DFT results

Task: estimate the r2SCAN result for the scandium–tungsten complex (Sc(Hf)–W(Hf)) in HfZrO4 (Pc, No. 7) (polar orthorhombic phase, Hf and Zr in alternate (001) planes, charge +1, atom: Sc with 7 O at 2.05 to 2.38 Å, part of the defect).
Answer: ground-state Bader charge of Sc 2.12 e

Q: What does r2SCAN give for the magnesium–scandium complex (Mg(Al)–Sc(Al)) in w-AlN (charge -1, atom: Sc with 4 N at 2.00 to 2.09 Å, part of the defect)?
A: The ground-state Bader charge of Sc is 1.83 e.

Task: estimate the r2SCAN result for the sulfur–scandium complex (S(O)–Sc(Hf)) in m-HfO2 (charge -1, on the O site with 3 Hf at 2.04 to 2.14 Å, atom: Sc with 6 O at 2.04 to 2.58 Å and 1 S at 2.35 Å, part of the defect).
Answer: ground-state Bader charge of Sc 2.03 e

Task: estimate the r2SCAN result for the arsenic–scandium complex (As(Si)–Sc(Si)) in 4H-SiC (P6_3mc, No. 186) (4H polytype, charge 0, on the Si site with 4 C at 1.89 to 1.90 Å and the Si site with 4 C at 1.88 to 1.89 Å, atom: Sc with 4 C at 2.10 to 2.17 Å, part of the defect).
Answer: ground-state Bader charge of Sc 1.71 e

Task: estimate the r2SCAN result for vacancy-assisted scandium migration in TaN (P-62m, No. 189) (substitutional on the Ta site, paired with V_Ta).
Answer: QTAIM charge of Sc in the ground-state configuration 1.72 e, magnetic moment of Sc in the lowest-energy state 0 μ_B, defect relaxation volume in the ground state -2.5 Å³ and shortest Sc–N interatomic distance in the most stable configuration 2.20 Å

Q: What does r2SCAN give for scandium incorporated on the nickel sublattice (Sc(Ni)) in Ni2Si (Pnma, No. 62) (most stable of the symmetry-inequivalent sites)?
A: The partial charge on scandium from Bader analysis is 1.50 e, the μ(Sc) is 0 μ_B, the relaxation volume is 12.1 Å³, the shortest Sc-Ni interatomic distance is 2.59 Å and the shortest Sc-Si interatomic distance is 2.59 Å.

Q: What does r2SCAN give for substitutional scandium (Sc(W)) in W (Pm-3n, No. 223) (most stable of the symmetry-inequivalent sites)?
A: The partial charge on scandium from Bader analysis is 1.40 e, the μ(Sc) is 0 μ_B, the relaxation volume is 2.6 Å³ and the shortest Sc-W interatomic distance is 2.58 Å.

Q: What does r2SCAN give for Sc migration by the vacancy mechanism in RhAl (Pm-3m) (on Al's site, paired with a vacancy of Al)?
A: The QTAIM charge of Sc in the ground-state configuration is 1.57 e, the magnetic moment of Sc in the lowest-energy state is 0 μ_B, the defect relaxation volume in the ground state is -0.2 Å³, the shortest Sc–Rh interatomic distance in the most stable configuration is 2.62 Å and the shortest Sc–Al interatomic distance in the most stable configuration is 2.98 Å.